phosphorus replacing silicon at a (112)[1-10] symmetrical tilt boundary in C11b MoSi<sub>2</sub>, GB solute coverage = 1.22 atoms nm⁻² by DFT (PBEsol) (remark: not checked against measurements) => energy of segregation from the same kind of site in bulk MoSi<sub>2</sub> to the most stable site (negative if bound) -0.72 eV